| formula | space group | case | functional | remark | result |
|---|---|---|---|---|---|
| TiMo3 | P21/m | (010) surface, 6.6 Å film | PET-MAD-S 1.6 (machine-learned potential) | - | surface energy σ 2.9 J/m² |
| Fe3Ni2 | Pmna | (100) surface, 8.0 Å film | MEAM (force field) | - | surface energy σ 2.1 J/m² |
| ZrPtSe4 | C2/m, No. 12 | - | HSEsol | - | computed E_gap 1.0 eV |
| Ti4TaC4 | I4/m | neutral C interstitial, 36-atom cell | DFT (PBEsol) | - | electronic density of states near the Fermi level (within about 0.4 eV) 0.303 states/eV per atom |
| IrB3 | P-6m2 | neutral Ir vacancy, 72-atom cell, Ir-rich | PET-OMat-S (machine-learned potential) | - | formation energy E_f 1.2 eV |
| ZrTaV2Ge2 | P4mm, No. 99 | - | rVV10 | - | electronic density of states near the Fermi level (within about 0.4 eV) 0.508 states/eV per atom |
| ScTiIr | P31m | W substituting for Ti, 1 in 9 | BEEF-vdW | doubtful: it includes the strain energy of another functional's geometry | substitutional energy 1.1 eV |
| Hf2Pt2GaBi | I-42d | (110) surface, 6.7 Å film | HSE06 hybrid DFT | - | work function Φ 4.2 eV |
| Ca4Sb2S | I-42d, No. 122 | neutral Ca vacancy, 28-atom supercell | r2SCAN meta-GGA | doubtful | computed largest gap near EF 1.308 eV |
| Pd3AuP8 | R-3, No. 148 | - | r²SCAN+D3(BJ)+SOC | - | electronic density of states near the Fermi level (within about 0.4 eV) 0.352 states/eV per atom |
| SrCaCo4GaB3 | C2, No. 5 | - | MACE-MPA-0 (machine-learned potential) | - | mean atomic volume 14 A^3/atom |
| La2ScTiO6 | P2_1/c, No. 14 | - | r2SCAN meta-GGA | - | mean atomic volume 13 A^3/atom |
| TiIr | Cmcm | (010) surface, 12.2 Å film | r²SCAN-L | - | electronic density of states near the Fermi level (within about 0.4 eV) 0.976 states/eV per atom |
| V3C | Pmmn, No. 59 | (100)-oriented surface, 8.3 Å thick film | DFT (PBEsol) | - | surface energy σ 2.9 J/m² |
| LaSe2 | P2_1/c, No. 14 | (001)-oriented surface, 4.2 Å thick film | HSE06 hybrid DFT | - | ionization potential (IP) 6.5 eV |
| HfZr2 | P6/mmm | (10-10) surface, 8.6 Å film | r2SCAN meta-GGA | - | work function Φ 3.2 eV |